First-principles data

## amorphous SiO2 surface with a coverage of 4.1 OH/nm², etch step (*O)2SiF2 + ClF3(g) → (*O)SiF3 + *OClF2 (ClF3 breaking the Si-O back bond; once the site has reacted with 1 HF), at the Si atom initially bonded to two F (1.57, 1.58 Å) and two O (1.60, 1.61 Å), 1.61 Å bond cleaved, 1.45 nm² surface cell
r2SCAN+rVV10 results
remark: one patch of a glass that a learned potential made; one site of one small amorphous model; the surface is metastable, as it has a lower form; charges from the smooth valence density
total Bader charge of the atoms that came from the gas (at the transition state): -0.28 e
total Bader charge of the atoms that came from the gas (with the products adsorbed): -0.55 e